Formula	Case	Functional	Remark	Activation barrier for moving 10 Å from the ground-state site [eV]
low-density a-SiO2 with one extra Rh atom	in charge state +1, mean value across supercells	r2SCAN	not checked against measurements; the glass is a bond-switching model	0.66
an extra Mn atom in hydrogenated amorphous silicon carbonitride (SiCN:H) with 39% H	charge 0, mean over cells	PBEsol on r2SCAN geometries	not checked against measurements; the glass is a bond-switching model; a lower path may be missing	2.65